Calculated properties

PW91 gives Cd4PTe2Br in Pmm2 (+1.6% uniaxial strain along [100]) a mean electron effective mass of 0.07 electron masses.
PET-MAD-S 1.6 (machine-learned potential) predicts that ordered Ga0.4Al0.6As in I-4m2 (at 6 GPa) has a volume of 21.2 Å³ per atom.
DFT (PBEsol) gives cotunnite-type lead fluoride a formation energy of -2.37 eV per atom. Experiment gives it a formation enthalpy of -2.294 eV/atom (orthorhombic).
HSEsol gives ZrCoAs in P-42m a calculated band gap of 0.00 eV.
r2SCAN meta-GGA gives ScAlAs2 in P4/mmm (remark: doubtful) a density of states within about 0.2 eV of the Fermi level of 0.173 states/eV per atom.
DFT (PBE) gives Ba2Al4AsP3 in P21 (-1.5% uniaxial strain along [100], other dimensions held) a hole mass (harmonic mean over directions) of 0.780 m_e, an energy relative to the unstrained cell of 1.649 meV/atom and a uniaxial stress, positive in tension of -1.371 GPa.
PBE+U predicts that AgCoSbF6 in P42nm has a formation energy of -2.21 eV per atom.
PBE+D3 gives ordered InSb0.25As0.75 in P-43m a volume of 30.9 Å³ per atom.
DFT (PBE) predicts that a 2D sheet of platinum diselenide (-2% biaxial strain in its plane) has a mean distance to the nearest neighbour of 2.514 Å, a height between the outermost atoms of 2.701 Å, a shortest distance from Pt to its first shell of neighbours of 2.514 Å and a longest distance from Pt to its first shell of neighbours of 2.514 Å.
PBE+U predicts that Na2MnO2F in C2/m has a formation energy of -2.33 eV per atom.
PET-MAD-S 1.6 (machine-learned potential) gives ordered Sc0.5In0.5N in C2/m a bulk modulus of 194 GPa.
EAM (force field) predicts that Zr2Al in I4/mcm (+0.8% biaxial strain in the (001) plane) has a volume of 21.5 Å³ per atom.